Calculated properties

Calculations on a regular Si-Si bond with added H and F near the interface of SiO2 on Si(001) (model 2) (1.9 Å on the silicon side of interface no. 1) with r²SCAN (remark: one site in one model; shallow levels aren't counted) yield a stable charge across the gap of Si of 0.00 e.